Calculated properties

Within PBEsol on r²SCAN+rVV10 geometries, the perovskite modification of KTaO3 ((110) film at +2% biaxial strain, space group Cmm2, pseudocubic axes a ≤ b) (remark: not checked against measurements) is found to have a mean Born effective charge of K along a of 1.15 e, a mean Born effective charge of K along b of 1.15 e, a mean Born effective charge of K along c of 1.17 e, a mean Born effective charge of Ta along a of 8.61 e, a mean Born effective charge of Ta along b of 8.61 e and a mean Born effective charge of Ta along c of 7.68 e.